{"compound": "Rb2GeClBr3", "space_group": "Immm", "method": "PET-OMAD-S (machine-learned potential)", "formation energy per atom [eV per atom]": -1.42}
{"compound": "tetragonal Cl2 F1 Sn1", "space_group": "I4/mmm", "system": "at 2 GPa", "method": "DFT (PBEsol)", "remark": "doubtful", "harmonic mean of the directional hole effective masses [m_e]": 0.438}